DFT results

tetragonal CuNi₅P₄ in I-4m2, No. 119 by r2SCAN -> magnetization M 0.00 μ_B/atom
monoclinic KN₈Ti₆ in P2₁/m, No. 11 by PBEsol -> magnetization M 0.00 μ_B/atom